Relaxed structures from a DFT study of C2H6 adsorbed on bare Ti(0001)

They can include metastable forms and reference structures, such as a clean host or a free molecule. Learned potentials proposed many of the starting structures, and made any amorphous part.

A slab (C2H6Ti64, net moment 0.6 μB), relaxed in r2SCAN+rVV10 with the first 32 atoms held:
72
Lattice="11.7103 0 0 -5.8552 10.1414 0 0 0 28" pbc="T T F"
Ti 0 1.69 5
Ti 2.928 1.69 5
Ti 5.855 1.69 5
Ti 8.783 1.69 5
Ti -1.464 4.226 5
Ti 1.464 4.226 5
Ti 4.391 4.226 5
Ti 7.319 4.226 5
Ti -2.928 6.761 5
Ti 0 6.761 5
Ti 2.928 6.761 5
Ti 5.855 6.761 5
Ti -4.391 9.296 5
Ti -1.464 9.296 5
Ti 1.464 9.296 5
Ti 4.391 9.296 5
Ti 1.464 0.845 7.313
Ti 4.391 0.845 7.313
Ti 7.319 0.845 7.313
Ti 10.246 0.845 7.313
Ti 0 3.381 7.313
Ti 2.928 3.381 7.313
Ti 5.855 3.381 7.313
Ti 8.783 3.381 7.313
Ti -1.464 5.916 7.313
Ti 1.464 5.916 7.313
Ti 4.391 5.916 7.313
Ti 7.319 5.916 7.313
Ti -2.928 8.451 7.313
Ti 0 8.451 7.313
Ti 2.928 8.451 7.313
Ti 5.855 8.451 7.313
Ti 0.048 1.666 9.789
Ti 2.891 1.664 9.787
Ti 5.858 1.704 9.765
Ti 8.79 1.704 9.765
Ti -1.467 4.212 9.767
Ti 4.41 4.211 9.764
Ti 7.324 4.226 9.784
Ti 1.47 4.254 9.757
Ti -2.936 6.755 9.767
Ti 0.009 6.761 9.778
Ti 2.928 6.762 9.777
Ti 5.878 6.757 9.767
Ti -4.387 9.342 9.79
Ti -1.434 9.28 9.758
Ti 1.471 9.294 9.777
Ti 4.375 9.277 9.757
Ti 4.395 0.843 11.939
Ti 10.249 0.842 11.936
Ti 0.009 3.38 11.945
Ti 2.93 3.381 11.937
Ti -2.922 8.454 11.946
Ti 5.857 8.454 11.945
Ti 7.322 0.849 11.961
Ti 5.862 3.382 11.985
Ti 8.785 3.382 11.985
Ti -1.462 5.914 11.96
Ti 1.468 5.92 11.987
Ti 4.397 5.915 11.958
Ti 7.323 5.914 11.986
Ti 0.009 8.449 11.985
Ti 2.926 8.448 11.985
Ti 1.468 0.843 12.1
H 0.688 0.454 14.447
H 2.282 1.288 14.44
C 1.435 0.974 15.073
H 0.439 2.9 15.063
H 1.829 0.225 15.762
C 0.815 2.166 15.782
H -0.024 1.859 16.408
H 1.545 2.671 16.415

A slab (C2H6Ti64, net moment 0.6 μB), relaxed in r2SCAN+rVV10 with the first 32 atoms held:
72
Lattice="11.7103 0 0 -5.8552 10.1414 0 0 0 28" pbc="T T F"
Ti 0 1.69 5
Ti 2.928 1.69 5
Ti 5.855 1.69 5
Ti 8.783 1.69 5
Ti -1.464 4.226 5
Ti 1.464 4.226 5
Ti 4.391 4.226 5
Ti 7.319 4.226 5
Ti -2.928 6.761 5
Ti 0 6.761 5
Ti 2.928 6.761 5
Ti 5.855 6.761 5
Ti -4.391 9.296 5
Ti -1.464 9.296 5
Ti 1.464 9.296 5
Ti 4.391 9.296 5
Ti 1.464 0.845 7.313
Ti 4.391 0.845 7.313
Ti 7.319 0.845 7.313
Ti 10.246 0.845 7.313
Ti 0 3.381 7.313
Ti 2.928 3.381 7.313
Ti 5.855 3.381 7.313
Ti 8.783 3.381 7.313
Ti -1.464 5.916 7.313
Ti 1.464 5.916 7.313
Ti 4.391 5.916 7.313
Ti 7.319 5.916 7.313
Ti -2.928 8.451 7.313
Ti 0 8.451 7.313
Ti 2.928 8.451 7.313
Ti 5.855 8.451 7.313
Ti 0.041 1.667 9.79
Ti 2.889 1.664 9.788
Ti 5.852 1.702 9.768
Ti 8.79 1.701 9.767
Ti -1.471 4.214 9.767
Ti 4.405 4.212 9.765
Ti 7.32 4.223 9.784
Ti 1.467 4.25 9.759
Ti -2.939 6.753 9.765
Ti 0.004 6.76 9.777
Ti 2.926 6.762 9.777
Ti 5.874 6.757 9.766
Ti -4.39 9.342 9.787
Ti -1.436 9.282 9.757
Ti 1.467 9.291 9.777
Ti 4.371 9.28 9.76
Ti 4.388 0.839 11.946
Ti 10.248 0.841 11.948
Ti 0.003 3.381 11.947
Ti 2.926 3.38 11.94
Ti -2.925 8.452 11.938
Ti 5.854 8.452 11.943
Ti 7.318 0.847 11.961
Ti 5.856 3.381 11.987
Ti 8.781 3.381 11.985
Ti -1.466 5.914 11.962
Ti 1.464 5.921 11.985
Ti 4.393 5.915 11.96
Ti 7.318 5.912 11.985
Ti 0.003 8.449 11.985
Ti 2.923 8.448 11.986
Ti 1.46 0.846 12.096
H 1.664 1.698 14.469
H -4.55 10.079 14.459
H 3.718 0.347 15.081
C 1.596 0.791 15.094
C 2.912 0.518 15.802
H 0.767 0.957 15.785
H 3.204 1.36 16.431
H -3.012 9.772 16.433

A slab (C2H6Ti64, net moment 0.6 μB), relaxed in r2SCAN+rVV10 with the first 32 atoms held:
72
Lattice="11.7103 0 0 -5.8552 10.1414 0 0 0 28" pbc="T T F"
Ti 0 1.69 5
Ti 2.928 1.69 5
Ti 5.855 1.69 5
Ti 8.783 1.69 5
Ti -1.464 4.226 5
Ti 1.464 4.226 5
Ti 4.391 4.226 5
Ti 7.319 4.226 5
Ti -2.928 6.761 5
Ti 0 6.761 5
Ti 2.928 6.761 5
Ti 5.855 6.761 5
Ti -4.391 9.296 5
Ti -1.464 9.296 5
Ti 1.464 9.296 5
Ti 4.391 9.296 5
Ti 1.464 0.845 7.313
Ti 4.391 0.845 7.313
Ti 7.319 0.845 7.313
Ti 10.246 0.845 7.313
Ti 0 3.381 7.313
Ti 2.928 3.381 7.313
Ti 5.855 3.381 7.313
Ti 8.783 3.381 7.313
Ti -1.464 5.916 7.313
Ti 1.464 5.916 7.313
Ti 4.391 5.916 7.313
Ti 7.319 5.916 7.313
Ti -2.928 8.451 7.313
Ti 0 8.451 7.313
Ti 2.928 8.451 7.313
Ti 5.855 8.451 7.313
Ti 0.042 1.665 9.788
Ti 2.891 1.667 9.79
Ti 5.854 1.702 9.768
Ti 8.791 1.703 9.768
Ti -1.472 4.216 9.765
Ti 4.405 4.212 9.767
Ti 7.321 4.224 9.784
Ti 1.471 4.251 9.758
Ti -2.939 6.757 9.767
Ti 0.005 6.759 9.778
Ti 2.927 6.763 9.777
Ti 5.874 6.756 9.765
Ti -4.388 9.342 9.787
Ti -1.438 9.282 9.76
Ti 1.468 9.292 9.777
Ti 4.37 9.281 9.758
Ti 4.389 0.842 11.949
Ti 10.25 0.841 11.945
Ti 0.003 3.384 11.938
Ti 2.926 3.381 11.945
Ti -2.927 8.453 11.945
Ti 5.854 8.452 11.939
Ti 7.32 0.847 11.961
Ti 5.858 3.381 11.986
Ti 8.782 3.381 11.985
Ti -1.466 5.915 11.962
Ti 1.465 5.922 11.985
Ti 4.393 5.915 11.959
Ti 7.32 5.913 11.985
Ti 0.005 8.449 11.985
Ti 2.925 8.449 11.986
Ti 1.465 0.847 12.096
H 1.449 1.742 14.46
H -4.447 10.087 14.465
C 1.308 0.848 15.091
H 10.85 0.897 15.058
H 2.146 0.831 15.79
C -0.043 0.882 15.786
H 11.528 0.004 16.419
H -0.143 1.77 16.41

A slab (C2H6Ti64, net moment 0.6 μB), relaxed in r2SCAN+rVV10 with the first 32 atoms held:
72
Lattice="11.7103 0 0 -5.8552 10.1414 0 0 0 28" pbc="T T F"
Ti 0 1.69 5
Ti 2.928 1.69 5
Ti 5.855 1.69 5
Ti 8.783 1.69 5
Ti -1.464 4.226 5
Ti 1.464 4.226 5
Ti 4.391 4.226 5
Ti 7.319 4.226 5
Ti -2.928 6.761 5
Ti 0 6.761 5
Ti 2.928 6.761 5
Ti 5.855 6.761 5
Ti -4.391 9.296 5
Ti -1.464 9.296 5
Ti 1.464 9.296 5
Ti 4.391 9.296 5
Ti 1.464 0.845 7.313
Ti 4.391 0.845 7.313
Ti 7.319 0.845 7.313
Ti 10.246 0.845 7.313
Ti 0 3.381 7.313
Ti 2.928 3.381 7.313
Ti 5.855 3.381 7.313
Ti 8.783 3.381 7.313
Ti -1.464 5.916 7.313
Ti 1.464 5.916 7.313
Ti 4.391 5.916 7.313
Ti 7.319 5.916 7.313
Ti -2.928 8.451 7.313
Ti 0 8.451 7.313
Ti 2.928 8.451 7.313
Ti 5.855 8.451 7.313
Ti 0.003 1.682 9.769
Ti 2.925 1.694 9.775
Ti 5.862 1.687 9.775
Ti 8.784 1.689 9.777
Ti -1.469 4.223 9.768
Ti 1.474 4.233 9.776
Ti 4.393 4.215 9.771
Ti 7.32 4.226 9.775
Ti -2.924 6.763 9.774
Ti 0.011 6.75 9.777
Ti 2.917 6.759 9.774
Ti 5.861 6.762 9.77
Ti -4.386 9.294 9.776
Ti -1.465 9.291 9.771
Ti 1.468 9.302 9.773
Ti 4.395 9.29 9.774
Ti 1.463 0.844 11.974
Ti 4.39 0.845 11.968
Ti 7.319 0.846 11.981
Ti 10.245 0.843 11.974
Ti -0.002 3.38 11.954
Ti 2.926 3.38 11.981
Ti 5.855 3.38 11.975
Ti 8.78 3.38 11.977
Ti -1.465 5.914 11.97
Ti 1.465 5.914 11.996
Ti 4.391 5.916 11.956
Ti 7.319 5.917 11.974
Ti 2.926 8.45 11.972
Ti -2.928 8.451 11.979
Ti 0 8.45 11.967
Ti 5.856 8.452 11.976
H 2.321 3.413 14.748
H 2.033 5.952 14.663
H 0.622 5.154 15.374
C 1.688 5.346 15.514
C 2.484 4.056 15.623
H 3.557 4.248 15.695
H 1.803 5.969 16.402
H 2.186 3.475 16.498

A slab (C2H6Ti64, net moment 2.3 μB), relaxed in r2SCAN+rVV10 with the first 32 atoms held:
72
Lattice="11.7103 0 0 -5.8552 10.1414 0 0 0 28" pbc="T T F"
Ti 0 1.69 5
Ti 2.928 1.69 5
Ti 5.855 1.69 5
Ti 8.783 1.69 5
Ti -1.464 4.226 5
Ti 1.464 4.226 5
Ti 4.391 4.226 5
Ti 7.319 4.226 5
Ti -2.928 6.761 5
Ti 0 6.761 5
Ti 2.928 6.761 5
Ti 5.855 6.761 5
Ti -4.391 9.296 5
Ti -1.464 9.296 5
Ti 1.464 9.296 5
Ti 4.391 9.296 5
Ti 1.464 0.845 7.313
Ti 4.391 0.845 7.313
Ti 7.319 0.845 7.313
Ti 10.246 0.845 7.313
Ti 0 3.381 7.313
Ti 2.928 3.381 7.313
Ti 5.855 3.381 7.313
Ti 8.783 3.381 7.313
Ti -1.464 5.916 7.313
Ti 1.464 5.916 7.313
Ti 4.391 5.916 7.313
Ti 7.319 5.916 7.313
Ti -2.928 8.451 7.313
Ti 0 8.451 7.313
Ti 2.928 8.451 7.313
Ti 5.855 8.451 7.313
Ti 0.001 1.705 9.774
Ti 2.947 1.678 9.756
Ti 5.857 1.68 9.796
Ti 8.766 1.676 9.756
Ti -1.447 4.215 9.775
Ti 1.451 4.216 9.774
Ti 4.387 4.238 9.752
Ti 7.329 4.237 9.753
Ti -2.933 6.744 9.752
Ti 2.937 6.742 9.752
Ti 0.004 6.781 9.757
Ti 5.856 6.76 9.792
Ti -4.406 9.293 9.752
Ti -1.456 9.297 9.796
Ti 1.455 9.3 9.799
Ti 4.411 9.296 9.752
Ti 1.471 0.843 11.95
Ti 5.855 3.414 11.932
Ti -2.959 8.431 11.932
Ti 2.958 8.432 11.929
Ti 10.24 0.844 11.951
Ti 4.356 0.864 12.007
Ti 7.354 0.868 12.01
Ti 0.001 3.378 11.994
Ti 2.932 3.373 11.95
Ti 8.78 3.373 11.951
Ti -1.46 5.921 11.95
Ti 1.461 5.92 11.951
Ti 4.386 5.911 11.98
Ti 7.323 5.912 11.979
Ti -0.003 8.408 12.01
Ti 5.855 8.456 11.981
H 5.855 1.063 13.778
H -0.919 9.61 13.783
H 0.92 9.611 13.794
C 5.854 0.002 14.156
C 5.842 0.016 15.677
H 4.955 0.53 16.046
H 6.724 0.53 16.06
H -0.016 9.139 16.067

A slab (C2H6Ti64, net moment 11.4 μB), relaxed in rev-vdW-DF2 with the first 32 atoms held:
72
Lattice="11.6682 0 0 -5.8341 10.1049 0 0 0 27.8992" pbc="T T F"
Ti 0 1.684 4.982
Ti 2.917 1.684 4.982
Ti 5.834 1.684 4.982
Ti 8.751 1.684 4.982
Ti -1.459 4.211 4.982
Ti 1.459 4.211 4.982
Ti 4.375 4.211 4.982
Ti 7.293 4.211 4.982
Ti -2.917 6.737 4.982
Ti 0 6.737 4.982
Ti 2.917 6.737 4.982
Ti 5.834 6.737 4.982
Ti -4.375 9.262 4.982
Ti -1.459 9.262 4.982
Ti 1.459 9.262 4.982
Ti 4.375 9.262 4.982
Ti 1.459 0.842 7.287
Ti 4.375 0.842 7.287
Ti 7.293 0.842 7.287
Ti 10.209 0.842 7.287
Ti 0 3.369 7.287
Ti 2.918 3.369 7.287
Ti 5.834 3.369 7.287
Ti 8.751 3.369 7.287
Ti -1.459 5.895 7.287
Ti 1.459 5.895 7.287
Ti 4.375 5.895 7.287
Ti 7.293 5.895 7.287
Ti -2.917 8.421 7.287
Ti 0 8.421 7.287
Ti 2.918 8.421 7.287
Ti 5.834 8.421 7.287
Ti 1.452 4.289 9.641
Ti -1.401 9.227 9.643
Ti 4.3 9.226 9.639
Ti 0.076 1.641 9.687
Ti 2.823 1.641 9.693
Ti 5.812 1.722 9.674
Ti 8.752 1.73 9.679
Ti -1.495 4.179 9.684
Ti 4.389 4.174 9.682
Ti 7.282 4.22 9.696
Ti -2.969 6.739 9.678
Ti -0.001 6.743 9.691
Ti 2.896 6.747 9.694
Ti 5.87 6.735 9.679
Ti 1.451 9.255 9.693
Ti -4.384 9.364 9.681
Ti 4.314 0.819 11.77
Ti 7.293 0.845 11.811
Ti 10.274 0.816 11.763
Ti 0.062 3.32 11.773
Ti 2.854 3.323 11.781
Ti -1.467 5.893 11.809
Ti 4.384 5.888 11.803
Ti -2.931 8.497 11.771
Ti 5.848 8.495 11.768
Ti 5.852 3.365 11.876
Ti 8.739 3.372 11.884
Ti 1.458 5.896 11.871
Ti 7.299 5.881 11.881
Ti 0.008 8.413 11.872
Ti 2.917 8.418 11.874
Ti 1.46 0.839 12.298
H -4.368 9.983 14.232
H 1.366 1.748 14.252
C 1.381 0.805 14.864
H 10.89 0.689 15.113
H 2.312 0.848 15.447
C 0.131 0.728 15.731
H 0.059 1.608 16.387
H -5.683 9.934 16.363

A slab (C2H6Ti64, net moment 4.5 μB), relaxed in vdW-DF2 with the first 32 atoms held:
72
Lattice="11.8977 0 0 -5.9488 10.3037 0 0 0 28.448" pbc="T T F"
Ti 0 1.717 5.08
Ti 2.975 1.717 5.08
Ti 5.949 1.717 5.08
Ti 8.924 1.717 5.08
Ti -1.487 4.294 5.08
Ti 1.487 4.294 5.08
Ti 4.461 4.294 5.08
Ti 7.436 4.294 5.08
Ti -2.975 6.869 5.08
Ti 0 6.869 5.08
Ti 2.975 6.869 5.08
Ti 5.949 6.869 5.08
Ti -4.461 9.445 5.08
Ti -1.487 9.445 5.08
Ti 1.487 9.445 5.08
Ti 4.461 9.445 5.08
Ti 1.487 0.859 7.43
Ti 4.461 0.859 7.43
Ti 7.436 0.859 7.43
Ti 10.41 0.859 7.43
Ti 0 3.435 7.43
Ti 2.975 3.435 7.43
Ti 5.949 3.435 7.43
Ti 8.924 3.435 7.43
Ti -1.487 6.011 7.43
Ti 1.487 6.011 7.43
Ti 4.461 6.011 7.43
Ti 7.436 6.011 7.43
Ti -2.975 8.586 7.43
Ti 0 8.586 7.43
Ti 2.975 8.586 7.43
Ti 5.949 8.586 7.43
Ti -0.009 1.718 9.871
Ti 2.962 1.725 9.868
Ti 5.939 1.725 9.869
Ti 8.917 1.726 9.869
Ti -1.5 4.301 9.866
Ti 1.482 4.302 9.865
Ti 4.454 4.298 9.869
Ti 7.426 4.298 9.868
Ti -2.985 6.876 9.87
Ti -0.009 6.873 9.87
Ti 2.966 6.876 9.87
Ti 5.94 6.872 9.867
Ti -1.495 9.449 9.868
Ti 1.477 9.449 9.868
Ti -4.468 9.454 9.868
Ti 4.449 9.452 9.866
Ti 1.494 0.857 12.07
Ti 4.463 0.858 12.064
Ti 7.439 0.858 12.065
Ti 10.409 0.854 12.067
Ti 0.004 3.439 12.056
Ti 2.977 3.435 12.066
Ti 5.952 3.435 12.07
Ti 8.925 3.436 12.067
Ti -1.485 6.009 12.069
Ti 1.491 6.008 12.069
Ti 4.465 6.008 12.069
Ti 7.438 6.008 12.068
Ti -2.971 8.586 12.068
Ti 0.002 8.585 12.068
Ti 2.977 8.586 12.069
Ti 5.951 8.585 12.058
H 10.662 0.626 15.324
H 1.135 1.569 15.342
H -4.863 10.29 16.124
C 0.731 1.018 16.198
C 11.091 1.081 16.224
H -1.162 2.113 16.272
H 10.686 0.546 17.086
H 1.161 1.456 17.102
